{"compound": "gaseous AuS", "system": "name: gold monosulfide", "method": "ωB97M-V//ωB97X-D3(BJ)", "spin degeneracy of the electronic ground state": 2}
{"compound": "the reaction SiClI3* → SiClI2* + I* on Ni/Si-terminated NiSi(111)", "method": "optB88-vdW//rev-vdW-DF2", "remark": "not checked against measurements", "ΔE_r (each adsorbed species calculated separately) [eV]": -1.78}